Relaxed structures from a DFT study of P on Si's site next to S on O's site in SiO2 (P3221)

They can include metastable forms and reference structures, such as a clean host or a free molecule. Learned potentials proposed many of the starting structures, and made any amorphous part.

A periodic cell (O95PSSi47, charge +2, net moment 1 μB), relaxed in r2SCAN:
144
Lattice="-12.2978 4.2601 0 -2.4596 -12.7802 0 7.3787 4.2601 10.8319" pbc="T T T"
Si -10.984 -1.988 0.011
Si -3.609 -6.257 0.062
Si -1.184 -1.968 0.074
O -4.654 -10.185 0.579
O -11.962 -5.998 0.582
O -7.049 -6.049 0.626
O -9.525 -1.746 0.645
O -4.619 -1.742 0.638
O -7.087 2.503 0.637
O -2.143 -5.992 0.676
O -12.014 2.555 0.726
O -9.52 -6.755 1.11
O -9.548 1.737 1.125
O -4.62 1.812 1.131
S -2.026 -11.672 1.25
O -4.599 -6.752 1.235
O -11.986 -2.51 1.172
O -7.067 -2.498 1.166
O -2.177 -2.429 1.253
Si -10.911 -6.526 1.836
Si -6.083 -6.536 1.83
Si -1.136 -6.509 1.828
Si -3.679 -2.28 1.834
Si -8.521 -2.249 1.809
Si -10.969 1.969 1.834
Si -6.082 2.001 1.801
Si -3.939 -10.726 1.886
O -11.512 -7.889 2.417
O -1.674 -7.916 2.433
O -4.188 -3.698 2.402
O -9.049 -3.636 2.446
O -11.512 0.588 2.44
O -6.568 0.603 2.435
O -6.593 -7.938 2.451
O -2.049 0.696 2.461
O -10.939 -5.364 2.928
O -3.53 -9.651 2.964
O -6.067 -5.425 3.002
O -1.067 -5.428 3.022
O 1.458 -1.184 3.01
O -8.452 -1.139 2.982
O -6.029 3.111 2.971
O -3.694 -1.224 3.068
Si -7.546 -8.533 3.618
Si -2.586 -8.49 3.63
Si -5.104 -4.28 3.605
Si -0.134 -4.266 3.637
Si -9.986 -4.228 3.613
Si -7.503 0 3.613
Si -9.917 4.239 3.643
Si -2.812 -0.047 3.704
O -8.484 -7.373 4.231
O -1.064 -3.1 4.245
O 1.424 1.14 4.237
O -8.429 1.163 4.245
O -3.562 -7.389 4.258
O -10.924 -3.091 4.256
O -6.006 -3.111 4.25
O -3.729 1.06 4.411
O -1.678 -0.593 4.708
O -1.66 -9.159 4.759
O -9.089 -4.886 4.778
O -4.152 -4.883 4.766
O 0.822 -4.847 4.8
O -6.579 -0.609 4.794
O -4.167 3.623 4.793
O -8.953 3.668 4.792
Si -8.543 -6.265 5.409
Si -3.626 -6.256 5.417
Si 1.325 -6.241 5.435
Si -6.046 -1.996 5.413
Si -1.107 -1.951 5.377
Si -8.483 2.253 5.433
Si 1.329 2.251 5.428
Si -3.652 2.266 5.492
O -7.078 -6.015 6.036
O -2.154 -6.032 6.028
O 0.362 -1.68 5.983
O -2.136 2.483 5.997
O -9.509 -1.767 6.087
O -4.58 -1.759 6.057
O -7.031 2.446 6.104
O 2.78 2.497 6.076
O -4.621 -6.756 6.594
O 0.317 -6.741 6.592
O -7.028 -2.502 6.602
O 2.788 -2.486 6.584
O -2.078 -2.415 6.581
O 0.309 1.737 6.563
O -7.06 5.999 6.588
O -4.564 1.849 6.756
Si -6.091 -6.51 7.209
Si -1.158 -6.52 7.203
Si -8.498 -2.294 7.223
Si -3.545 -2.231 7.199
Si 1.308 -2.23 7.177
Si -1.155 1.997 7.192
Si 3.783 1.977 7.239
Si -6.058 2.034 7.319
O -1.665 -7.91 7.84
O -3.995 -3.673 7.802
O 0.736 -3.62 7.767
O -1.702 0.62 7.831
O -9.006 -3.673 7.882
O 3.25 0.595 7.866
O -4.176 4.93 7.909
O -6.533 0.626 7.984
O -5.998 -5.334 8.344
O -1.097 3.122 8.349
O 3.895 -5.461 8.433
O -1.134 -5.385 8.357
O -3.542 -1.161 8.419
O 1.357 -1.15 8.377
O 3.873 3.085 8.419
O -6.073 3.17 8.463
Si -4.932 -4.302 8.924
Si -0.189 -4.222 8.945
Si 2.325 -8.525 9.035
Si -7.539 -0.011 9.046
Si -2.604 0.02 9.024
Si 2.304 -0.017 9.027
Si -0.152 4.257 8.997
Si -5.094 4.295 9.08
O -5.809 -2.968 9.51
O 1.382 -7.359 9.632
O -1.105 -3.071 9.606
O -1.085 5.428 9.618
O -3.557 1.142 9.682
O 1.382 1.136 9.67
O 3.861 -3.205 9.803
O -6.015 5.439 9.75
O 0.759 -4.835 10.108
O -4.151 -4.861 10.203
O 3.238 -0.664 10.178
O -1.654 -0.578 10.191
O 0.764 3.642 10.176
O -4.138 3.658 10.214
O 5.719 3.699 10.25
O -6.552 -0.713 10.265
P -5.89 -2.006 10.686
Si 1.242 -6.216 10.753
Si -1.116 -1.973 10.786
Si 1.3 2.264 10.824
Si -1.151 6.503 10.814

A periodic cell (O95PSSi47, charge -1), relaxed in r2SCAN:
144
Lattice="-12.2978 4.2601 0 -2.4596 -12.7802 0 7.3787 4.2601 10.8319" pbc="T T T"
Si -3.578 -6.309 0.007
Si -6.098 -1.997 0.035
Si -8.587 2.281 0.008
Si -1.191 -1.981 0.132
O -12.062 -5.952 0.477
O -7.134 2.556 0.64
O -4.611 -10.286 0.685
O -7.135 -6.039 0.694
O -2.189 -5.95 0.745
O -9.603 -1.708 0.66
O -4.662 -1.744 0.726
O -11.977 2.27 0.675
O -4.687 1.801 1.047
O -9.648 -6.772 1.081
O -4.651 -6.807 1.107
O -12.043 -2.542 1.156
O -7.138 -2.5 1.162
O -9.516 1.647 1.162
O -2.191 -2.36 1.347
Si -11.128 -6.5 1.69
S 0.269 0.773 1.654
Si -6.089 -6.589 1.793
Si -8.592 -2.234 1.806
Si -6.109 2 1.756
Si -1.181 -6.554 1.853
Si -3.696 -2.275 1.912
Si -10.959 1.847 1.852
Si -3.833 -10.904 1.993
O -6.607 -7.986 2.401
O -11.617 -7.872 2.37
O -1.748 -7.935 2.446
O -4.168 -3.739 2.415
O -9.111 -3.628 2.422
O -6.605 0.595 2.387
O -11.458 0.439 2.467
O -2.497 0.908 2.665
O -11.023 -5.372 2.857
O -3.672 -9.64 3.021
O -5.992 -5.519 3.001
O -8.494 -1.126 2.979
O -6.027 3.068 2.964
O -1.061 -5.503 3.074
O 1.491 -1.389 3.087
O -3.787 -1.288 3.189
Si -10.067 4.247 3.542
Si -7.504 -8.605 3.594
Si -2.659 -8.569 3.627
Si -10.051 -4.293 3.554
Si -5.076 -4.345 3.613
Si -7.501 -0.008 3.596
Si -0.115 -4.339 3.658
Si -2.939 -0.069 3.833
O -6.022 -3.195 4.226
O -1.043 -3.156 4.231
O -8.388 -7.454 4.289
O -3.545 -7.416 4.34
O -10.937 -3.145 4.261
O -8.367 1.153 4.293
O 1.373 1.02 4.436
O -8.965 3.715 4.625
O -1.666 -9.195 4.74
O -9.108 -4.969 4.678
O -6.552 -0.683 4.712
O -1.713 -0.667 4.709
O -4.061 3.5 4.676
O -4.14 -4.913 4.801
O -3.866 0.823 4.809
O 0.805 -4.906 4.857
Si -8.473 2.38 5.341
Si -8.533 -6.292 5.394
Si -6.051 -2.06 5.377
Si -1.15 -2.021 5.375
Si -3.643 -6.289 5.485
Si 1.318 -6.314 5.451
Si 1.33 2.248 5.459
Si -3.655 2.228 5.57
O -7.012 2.761 5.94
O -4.6 -1.855 6.045
O 0.3 -1.733 6.016
O -2.127 2.448 6.045
O -7.098 -5.964 6.056
O -2.191 -6.027 6.137
O -9.526 -1.83 6.104
O 2.793 2.561 6.074
O -2.134 -2.557 6.543
O -7.052 -2.547 6.543
O 2.809 -2.34 6.528
O -4.682 -6.754 6.643
O 0.294 -6.826 6.587
O -7.065 6.016 6.579
O 0.354 1.844 6.684
O -4.602 2.128 6.867
Si -8.477 -2.293 7.244
Si -3.578 -2.296 7.217
Si 1.333 -2.198 7.165
Si 3.784 2.028 7.232
Si -6.169 2.236 7.207
Si -1.14 -6.531 7.254
Si -6.143 -6.446 7.272
Si -1.136 2.028 7.251
O -6.824 0.816 7.558
O 0.846 -3.597 7.817
O -1.658 -7.909 7.906
O -8.968 -3.673 7.915
O -4.078 -3.646 7.941
O -1.623 0.64 7.895
O 3.237 0.649 7.863
O -4.296 5.004 7.956
O -3.473 -1.125 8.316
O 1.345 -1.094 8.348
O -1.007 -5.389 8.385
O 3.943 -5.404 8.371
O -6.062 -5.287 8.391
O 3.88 3.128 8.41
O -1.146 3.171 8.396
O -6.244 3.242 8.466
Si -7.367 0.042 8.86
Si -0.075 -4.223 8.995
Si -2.591 0.012 9.024
Si 2.32 -0.001 9.021
Si -0.175 4.282 9.046
Si 2.36 -8.516 9.069
Si -5.114 -4.168 9.076
Si -5.22 4.323 9.103
O 1.418 -7.34 9.639
O -1.041 -3.1 9.638
O -6.023 -2.959 9.626
O -6.003 -0.501 9.558
O -1.091 5.466 9.637
O 1.413 1.133 9.723
O -3.523 1.156 9.666
O 4.039 -3.228 9.769
O 6.122 1.143 9.812
O 0.88 -4.822 10.148
O 3.259 -0.71 10.123
O -1.669 -0.608 10.194
O -4.245 3.621 10.185
O 0.74 3.635 10.211
O -4.268 -4.857 10.271
O 5.706 3.647 10.264
P -6.21 -1.713 10.693
Si 1.343 -6.224 10.815
Si -1.189 -2.01 10.824
Si -3.67 2.261 10.83
